Calculated properties

Formula	Symmetry	Case	Method	Remark	Result	experiment
tetragonal Ag4Pd4Ge	I4/mmm	-	PET-OMat-S (machine-learned potential)	-	volume per atom 16.4 A^3/atom	-
zinc-blende GaAs	F-43m	+2% biaxial strain in the (110) plane	r2SCAN+D3(BJ)	-	theoretical minimum direct band gap 0.606 eV	unstrained GaAs (F-43m): band gap = 1.43 eV (bulk)
rhombohedral Pb4SnS4Se	R-3m	(0001) biaxial strain, ε = -1%	HISS	-	volume per atom 26.2 A^3/atom	-
monoclinic AgCd2InSe4	Cm	-	r2SCAN+D3(BJ)-ATM	doubtful: the gap is so narrow that the bands may be inverted	CBM effective mass 0.06 m0	-